DFT-r2SCAN predicts that Mn5Ir (space group Cmmm) has an E$_{form}$ of -0.2 eV atom⁻¹.
DFT-r2SCAN gives Ag1 N2 Ti4 (space group Cmcm) an E$_{form}$ of -1.1 eV atom⁻¹.
r²SCAN+rVV10 predicts that NiInSb (space group F-43m) has a bulk modulus of 99 GPa.
a learned potential, on a structure that the potential relaxed and DFT didn't predicts that O32 Sr23 Zn1 Zr4 (space group Cm) has a MLIP-relaxed volume (no DFT relaxation) of 17.10 A^3/atom, an energy of formation ΔE$_f$ from a machine-learned interatomic potential at the geometry optimized with that potential rather than DFT of -3.189 eV atom⁻¹ and an energy relative to competing phases from a machine-learning potential, on a geometry optimized with the potential but not with DFT of 47 meV per atom.
r²SCAN+rVV10 gives a Cl interstitial (Cl$_{i}$) in Sb1 Sc3 Te3 (space group I4$_1$32) an E$_b$ of one added Cl atom of -0.27 eV, a relaxation volume Ω$_{rel}$ of an interstitial chlorine atom of 24.0 Å^3 and a M$_{tot}$(host cell + one Cl atom) − M$_{tot}$(host cell) of 0.00 μB.
the study of a defect (r²SCAN, against HSE06's band edges) gives a Li-on-Sc substitution (LiSc) in Ir1 O6 Sc3 (space group R-3) a defect formation energy at mid-gap under the most favorable growth conditions of -1.26 eV and a mid-gap defect formation energy minimised over sites and allowed chemical potentials of -1.26 eV.
r²SCAN+rVV10 predicts that a Ba1 Ge1 O6 Te1(20-23) slab (space group P-6c2) (remark: may be polar) has a surface energy σ of 1.2 J/m2.
r²SCAN+rVV10 predicts that Ag2 Ge1 Hg1 S3 Se1 (space group Pc) has a volume of 23 A^3/atom.
DFT-r2SCAN predicts that an As1 Os1 Se1(11-1) slab (space group P2$_1$/c) has a surface energy σ of 1.4 J/m2.
DFT-r2SCAN gives an Al4 Co1 Ge2 Y2(001) slab (space group I4/mmm) (no spin) a work function φ of 2.6 eV.
DFT-r2SCAN predicts that Ge4 Ni6 U1 (space group P-6m2) has a net magnetic moment μ of 0.3 μB/atom.
DFT-HSE06 predicts that spinel MgRh2O4 (space group Fd-3m) has a K$_{HSE06}$ of 196 GPa, a HSE06 shear modulus G of 66 GPa and a modulus of elasticity (HSE06) of 178 GPa.
DFT-r2SCAN gives GdMg2Ir (space group Cmcm) an E$_{surf}$ for the lowest-energy termination of the most easily formed face of 0.77 J/m2 and a work function ϕ of the energetically favoured termination of the easiest-to-form crystal face of 3.10 eV.
r²SCAN+U gives a F8 K2 Mn3(100) slab (space group C2/m) a surface energy σ of 0.3 J/m2.
DFT-r2SCAN predicts that a dilute Pt solute in Co25Ni4 (space group I-43m) has a Pt solution enthalpy of -0.79 eV, a dissolution energy of platinum at saturation of -0.32 eV and a ΔV$_{rel}$(Pt) of 3.8 Å^3.
DFT-PBEsol gives Fe1 Ni1 Si1 (space group Pnma) a maximum local moment m$_{max}$ of 1.43 μB, a J$_s$ of 0.54 T, a magnitude of the spin polarisation P at the Fermi energy of 70 % and a min(E$_{non}$-FM) − E$_{FM}$ of 34 meV per magnetic atom.
DFT-HSE06 gives Rh1 Sb1 Th1 (space group F-43m) a calculated smallest direct gap of 1.65 eV and a calculated E$_{gap}$ with SO coupling of 1.14 eV.
r²SCAN+rVV10 gives a Ga1 La1 Te2(101) slab (space group P2$_1$/m) a surface energy σ of 0.6 J/m2.
r²SCAN+rVV10 predicts that Ba2 S4 Si1 (space group Pnma) has a net magnetic moment μ of 0.0 μB/atom.
DFT-r2SCAN gives Zr6Ga2C (space group P21/c) a bulk modulus of 107 GPa.
DFT-r2SCAN gives Hf1 Mg2 O4 (space group C2/m) a bulk modulus of 143 GPa.
r²SCAN+rVV10 predicts that an O2 Pb1 Sn1(102) slab (space group Pmmn) has a surface energy σ of 0.2 J/m2.
DFT-r2SCAN gives Cd1 Nb1 Pd6 (space group P4/mmm) a volume of 16 A^3/atom.
DFT-r2SCAN gives Nd6 O12 Os1 (space group R-3) a mass density of 7.19 g cm⁻³ and an E$_{hull}$ (compound itself excluded from the hull) of -6 meV per atom.